First-principles data

Rh12Mn3Cr in P4/mmm
functional: r²SCAN
calculated energy band gap: 0.00 eV

Ga11LaSr2O20 in Cm
functional: r²SCAN
average Bader charge of Sr: 1.68 e
average Bader charge of La: 2.24 e
average Bader charge of Ga: 1.95 e
average Bader charge of O: -1.35 e

In3Pd2Ti2Sc in Amm2
functional: r²SCAN
remark: metallic, and in good metals electrons carry most of the heat
ratio of bulk to shear moduli (K/G): 2.24
longitudinal speed of sound: 4.72 km s⁻¹
transverse wave speed cT: 2.50 km s⁻¹
mean sound velocity vm: 2.80 km s⁻¹
T_Debye: 313 K
minimum lattice contribution to the thermal conductivity: 0.77 W/mK

Ir4MgB4 in P4_2/n
functional: r²SCAN
bare conduction-electron plasma energy Ep: 3.03 eV
lowest principal unscreened plasma frequency: 2.12 eV
lowest plasmon excitation energy: 23.83 eV
solar absorptivity of the opaque material: 54 %
luminous transmittance T_lum for a 10 nm thin film: 30 %
spectral extent of optical hyperbolicity: 0.13 eV

C22H18CdN8O8 in P-1
functional: r²SCAN+rVV10
calculated minimum direct band gap: 2.93 eV

C15H20BrNO3 in P2_1
functional: r²SCAN+rVV10
Vzz at the N nucleus: -8.86 ×10²¹ V/m²
quadrupole asymmetry parameter for nitrogen: 0.05
absolute value of eQV_zz/h at the nitrogen nucleus: 4.38 MHz
maximum nitrogen nuclear quadrupole resonance (NQR) frequency: 3.34 MHz
Vzz at the Br nucleus: 73.7 ×10²¹ V/m²
quadrupole asymmetry parameter for bromine: 0.13

RaPtCm2O5 in P4/mbm
functional: r²SCAN
abs(ms) on Cm (SOC): 6.16 μ_B

TaRbB2O6 in Pmn2_1
functional: r²SCAN
calculated minimum direct band gap with spin-orbit coupling: 4.31 eV

AuAgCs4As2 in C2/m
functional: r²SCAN+rVV10
calculated energy band gap: 1.08 eV

CuSmBaS3 in Cmcm
functional: r²SCAN
mean Bader basin volume V_Bader of Ba: 26.3 Å3
mean Bader basin volume V_Bader of Sm: 17.2 Å3
mean Bader basin volume V_Bader of Cu: 13.7 Å3
mean Bader basin volume V_Bader of S: 28.8 Å3

GaZrSc2 in P4/mmm
functional: r²SCAN
optical reflectivity R at 450 nm: 48 %
optical reflectivity R at 550 nm: 53 %
optical reflectivity R at 633 nm: 59 %
optical reflectivity R at 650 nm: 60 %

GaLaF in R-3m
functional: r²SCAN
distance between the nearest lanthanum and fluorine atoms: 2.50 Å
shortest Ga–Ga distance: 2.52 Å